HISS + transition-state theory with r²SCAN prefactors predicts that O-site vacancy in amorphous quaternary In–Ga–Zn–O, In:Ga:Zn = 1:2:1 (171-atom cell, configuration 5) (remark: a learned potential made the glass; not checked against measurements; corrected for the glass's own relaxation) has a lg(D / cm² s⁻¹) at 100 °C, Fermi level at EC, with trapping at charge 0 of -39.3, a lg(D / cm² s⁻¹) at 200 °C, Fermi level at EC, with trapping at charge 0 of -31.0, a lg(D / cm² s⁻¹) at 300 °C, Fermi level at EC, with trapping at charge 0 of -25.5 and a lg(D / cm² s⁻¹) at 400 °C, Fermi level at EC, with trapping at charge 0 of -21.6. r²SCAN+rVV10 gives the band of the O-H stretch of hydrogen-bonded OH bonded to Si (the lower in wavenumber of 2 such; one mode per cell) at the reacting site after the step O-H* + Mo(NtBu)2(NMe2)2 → O-Mo(NtBu)2(NMe2)* + HNMe2 on α-cristobalite SiO2(101) with 4.9 single silanols per nm² (1.6 nm² cell) (remark: the product may have lower forms) a bond length averaged over the stretching bonds of 0.996 Å, an interatomic force constant along the bond axis, from the Cartesian Hessian of 33.5 eV/Å² and a H-bond length d(H···N) of 1.78 Å.